{"compound": "Li2TaVS4", "space_group": "P-6m2", "method": "DFT-r2SCAN", "NN V–S separation [Å]": 2.42, "NN Ta–S separation [Å]": 2.49, "NN Li–S separation [Å]": 2.54}
{"compound": "AlIr₅Mg₂B₂", "space_group": "No. 127", "method": "DFT-r2SCAN", "NN Ir–B separation [Å]": 2.16, "NN Ir–Al separation [Å]": 2.57, "NN Mg–B separation [Å]": 2.62}
{"compound": "Zn₂RhLa₅", "space_group": "No. 55", "method": "DFT-r2SCAN", "NN La–Rh separation [Å]": 2.64, "NN La–Zn separation [Å]": 3.11}
{"compound": "UO2(SeO4)", "space_group": "P21/c", "method": "DFT-r2SCAN", "NN Se–O separation [Å]": 1.63, "NN U–O separation [Å]": 1.76}
{"compound": "Pt₃FeLa₂As₄", "space_group": "No. 115", "method": "DFT-r2SCAN", "NN Pt–As separation [Å]": 2.51, "NN Fe–As separation [Å]": 2.55, "NN La–As separation [Å]": 3.32}
{"compound": "CoPdGa2", "space_group": "P4/mmm", "method": "DFT-r2SCAN", "NN Co–Ga separation [Å]": 2.49, "NN Pd–Ga separation [Å]": 2.66}
{"compound": "Ga₂AuPd₃", "space_group": "No. 72", "method": "DFT-r2SCAN", "NN Pd–Ga separation [Å]": 2.43, "NN Pd–Au separation [Å]": 2.67}
{"compound": "NaSnHPO₄F", "space_group": "No. 62", "method": "r2SCAN+rVV10", "NN H–O separation [Å]": 0.98, "NN P–O separation [Å]": 1.51, "NN Sn–F separation [Å]": 2.04, "NN Na–F separation [Å]": 2.23}
{"compound": "HfS₂I₂", "space_group": "No. 12", "method": "r2SCAN+rVV10", "NN S–S separation [Å]": 2.07, "NN Hf–S separation [Å]": 2.57, "NN Hf–I separation [Å]": 2.92}
{"compound": "FeMoV₄", "space_group": "No. 123", "method": "DFT-r2SCAN", "NN V–Fe separation [Å]": 2.55, "NN V–V separation [Å]": 2.60, "NN V–Mo separation [Å]": 2.61}
{"compound": "CsIrZnH6", "space_group": "P312", "method": "DFT-r2SCAN", "NN Ir–H separation [Å]": 1.66, "NN Zn–H separation [Å]": 1.96, "NN Cs–H separation [Å]": 2.81}
{"compound": "Zr₄C₂BiSb", "space_group": "No. 187", "method": "DFT-r2SCAN", "NN Zr–C separation [Å]": 2.33, "NN Zr–Sb separation [Å]": 3.01, "NN Zr–Bi separation [Å]": 3.14}
{"compound": "AgCu(SeO4)2", "space_group": "P-1", "method": "r2SCAN+U", "NN Se–O separation [Å]": 1.64, "NN Cu–O separation [Å]": 1.93, "NN Ag–O separation [Å]": 2.15}
{"compound": "Cu₃CaO₄", "space_group": "No. 65", "method": "r2SCAN+U", "NN Cu–O separation [Å]": 1.92, "NN Ca–O separation [Å]": 2.50}
{"compound": "SnTi₃B", "space_group": "No. 194", "method": "DFT-r2SCAN", "NN Ti–B separation [Å]": 2.17, "NN Ti–Sn separation [Å]": 3.00}
{"compound": "MnCuTl₂Br₅", "space_group": "No. 36", "method": "r2SCAN+U+rVV10", "NN Cu–Br separation [Å]": 2.37, "NN Mn–Br separation [Å]": 2.66, "NN Tl–Br separation [Å]": 3.18}
{"compound": "FeBaAsO", "space_group": "No. 129", "method": "DFT-r2SCAN", "NN Fe–As separation [Å]": 2.44, "NN Ba–O separation [Å]": 2.49}
{"compound": "NiAuGa2Te4", "space_group": "I-4", "method": "r2SCAN+rVV10", "NN Ni–Te separation [Å]": 2.50, "NN Ga–Te separation [Å]": 2.65, "NN Au–Te separation [Å]": 2.71}
{"compound": "Ru₄MnSc₃", "space_group": "No. 123", "method": "DFT-r2SCAN", "NN Mn–Ru separation [Å]": 2.63, "NN Sc–Ru separation [Å]": 2.73}
{"compound": "Ga₂VTa₂", "space_group": "No. 127", "method": "DFT-r2SCAN", "NN Ga–Ga separation [Å]": 2.43, "NN Ta–Ga separation [Å]": 2.56, "NN V–Ga separation [Å]": 2.61}
{"compound": "AlGaAuTi", "space_group": "No. 47", "method": "DFT-r2SCAN", "NN Au–Al separation [Å]": 2.76, "NN Ti–Ga separation [Å]": 2.76}
{"compound": "NpPbTlBr₆", "space_group": "No. 163", "method": "r2SCAN+U", "NN Np–Br separation [Å]": 2.92, "NN Pb–Br separation [Å]": 3.03, "NN Tl–Br separation [Å]": 3.34}
{"compound": "ZnLi₂Ge", "space_group": "No. 216", "method": "DFT-r2SCAN", "NN Li–Ge separation [Å]": 2.64, "NN Li–Li separation [Å]": 2.64, "NN Li–Zn separation [Å]": 2.64}
{"compound": "ZnPt₅Pd₄", "space_group": "No. 123", "method": "DFT-r2SCAN", "NN Pt–Zn separation [Å]": 2.65, "NN Pd–Pd separation [Å]": 2.77, "NN Pd–Pt separation [Å]": 2.77}